First-principles data

| crystal | case | method | remark | mean energy change of the reaction on going from zero to this coverage [eV] |
|---|---|---|---|---|
| Ge(111) with a full H monolayer, one per outermost Ge, plus 1.6 adsorbed O per nm² | reaction H2O(g) → O(surface) + H2(g), periodic surface cell, 1.25 nm² in area | rev-vdW-DF2//r2SCAN+rVV10 | r2SCAN+rVV10 missed its lab check on metals | -0.10 |